Calculated properties

amorphous indium-zinc oxide (1:5 In:Zn), Zn atom (neighbours O at 1.86, 1.94 and 1.98 Å; nearest metal Zn at 2.62 Å; 2.21 Å from the defect) at an O vacancy with one H 2.7 Å away (charge 0; as H on metal; the missing O was bonded to 1 In and 2 Zn; the metals nearest to the vacant site are In at 1.7 Å, Zn at 2.2 Å, Zn at 2.5 Å, Zn at 2.6 Å and Zn at 3.1 Å) by r2SCAN meta-GGA (remark: not checked against measurements; a learned potential made the glass; the isotropic part lacks core polarization; this form is never the stable one in HSE06) => isotropic ⁶⁷Zn hyperfine coupling constant 5.7 MHz, ⁶⁷Zn hyperfine principal value (smallest in magnitude) -1.5 MHz, intermediate-magnitude principal value of the ⁶⁷Zn hyperfine tensor 1.8 MHz, principal ⁶⁷Zn hyperfine coupling constant of largest magnitude 17.0 MHz
amorphous In-Ga-Zn oxide (In:Ga:Zn = 2:1:2), Zn atom (neighbours O at 1.85, 1.92 and 1.96 Å; nearest metal Zn at 2.73 Å; 2.33 Å from the defect) at an O vacancy holding one H (charge 0; as H on metal; the missing O was bonded to 1 In and 3 Zn; nearest metals Zn at 1.8 Å, Zn at 2.3 Å, Zn at 2.3 Å, In at 3.1 Å and Zn at 3.6 Å) by HSE06 on r2SCAN geometries (remark: not checked against measurements; a learned potential made the glass; the isotropic part lacks core polarization; this form is never the stable one in HSE06) => isotropic ⁶⁷Zn hyperfine coupling constant 38.9 MHz, ⁶⁷Zn hyperfine principal value (smallest in magnitude) 33.0 MHz, intermediate-magnitude principal value of the ⁶⁷Zn hyperfine tensor 36.3 MHz, principal ⁶⁷Zn hyperfine coupling constant of largest magnitude 47.2 MHz
amorphous oxide with a metal composition of In:Ga:Zn = 1:3:2, Zn atom (neighbours O at 1.97, 2.00 and 2.01 Å; nearest metal Ga at 2.65 Å; 1.93 Å from the defect) at an O vacancy with one H 4.2 Å away (charge 0; as H on metal; the missing O was bonded to 2 In and 1 Ga; the metals nearest to the vacant site are Ga at 1.9 Å, Zn at 1.9 Å, Zn at 2.3 Å, In at 3.1 Å and Ga at 3.8 Å) by LAK on r2SCAN geometries (remark: not checked against measurements; a learned potential made the glass; the isotropic part lacks core polarization; this form is never the stable one in HSE06) => isotropic ⁶⁷Zn hyperfine coupling constant 224 MHz, ⁶⁷Zn hyperfine principal value (smallest in magnitude) 214 MHz, intermediate-magnitude principal value of the ⁶⁷Zn hyperfine tensor 217 MHz, principal ⁶⁷Zn hyperfine coupling constant of largest magnitude 241 MHz
amorphous gallium-zinc oxide (1:5 Ga:Zn), Zn atom (neighbours O at 1.95, 1.96 and 1.97 Å; nearest metal Ga at 2.68 Å; 4.86 Å from the defect) at an O vacancy holding one H (charge 0; as H on metal; the missing O was bonded to 1 Ga and 2 Zn; nearest metals Zn at 1.8 Å, Zn at 2.1 Å, Zn at 2.7 Å, Ga at 2.7 Å and Zn at 2.8 Å) by LAK on r2SCAN geometries (remark: not checked against measurements; a learned potential made the glass; the isotropic part lacks core polarization; this form is never the stable one in HSE06) => isotropic ⁶⁷Zn hyperfine coupling constant 263 MHz, ⁶⁷Zn hyperfine principal value (smallest in magnitude) 252 MHz, intermediate-magnitude principal value of the ⁶⁷Zn hyperfine tensor 253 MHz, principal ⁶⁷Zn hyperfine coupling constant of largest magnitude 284 MHz
amorphous indium-zinc oxide (1:1 In:Zn), Zn atom (neighbours O at 1.96, 2.01 and 2.02 Å; H at 1.61 Å; nearest metal Zn at 2.78 Å; 1.61 Å from the defect) at an O vacancy holding one H (charge 0; as H on metal; the missing O was bonded to 1 In and 2 Zn; nearest metals Zn at 1.8 Å, Zn at 1.9 Å, In at 2.7 Å, Zn at 3.2 Å and Zn at 3.7 Å) by LAK on r2SCAN geometries (remark: not checked against measurements; a learned potential made the glass; the isotropic part lacks core polarization; this form is never the stable one in HSE06) => isotropic ⁶⁷Zn hyperfine coupling constant 13.0 MHz, ⁶⁷Zn hyperfine principal value (smallest in magnitude) 12.0 MHz, intermediate-magnitude principal value of the ⁶⁷Zn hyperfine tensor 12.5 MHz, principal ⁶⁷Zn hyperfine coupling constant of largest magnitude 14.4 MHz
amorphous In-Zn oxide (In:Zn = 1:3), Zn atom (neighbours O at 1.96, 1.97 and 2.10 Å; nearest metal In at 2.96 Å; 5.23 Å from the defect) at an O vacancy holding one H (charge 0; as H on metal; the missing O was bonded to 2 In and 2 Zn; nearest metals In at 2.0 Å, Zn at 2.1 Å, Zn at 2.3 Å, In at 2.6 Å and Zn at 2.7 Å) by LAK on r2SCAN geometries (remark: not checked against measurements; a learned potential made the glass; it may ionize in a larger cell; the isotropic part lacks core polarization; this form is never the stable one in HSE06) => isotropic ⁶⁷Zn hyperfine coupling constant 221 MHz, ⁶⁷Zn hyperfine principal value (smallest in magnitude) 212 MHz, intermediate-magnitude principal value of the ⁶⁷Zn hyperfine tensor 215 MHz, principal ⁶⁷Zn hyperfine coupling constant of largest magnitude 237 MHz
amorphous gallium-zinc oxide (2:1 Ga:Zn), Zn atom (neighbours O at 1.93, 1.96, 2.00 and 2.02 Å; nearest metal Ga at 3.18 Å; 4.7 Å from the defect) at an O vacancy holding one H (charge 0; as H on metal; the missing O was bonded to 2 Ga and 1 Zn; nearest metals Zn at 1.7 Å, Ga at 2.1 Å, Ga at 2.5 Å, Ga at 3.0 Å and Ga at 3.2 Å) by HSE06 on r2SCAN geometries (remark: not checked against measurements; a learned potential made the glass; it may ionize in a larger cell; the isotropic part lacks core polarization; this form is never the stable one in HSE06) => isotropic ⁶⁷Zn hyperfine coupling constant 11.2 MHz, ⁶⁷Zn hyperfine principal value (smallest in magnitude) 10.7 MHz, intermediate-magnitude principal value of the ⁶⁷Zn hyperfine tensor 10.9 MHz, principal ⁶⁷Zn hyperfine coupling constant of largest magnitude 11.9 MHz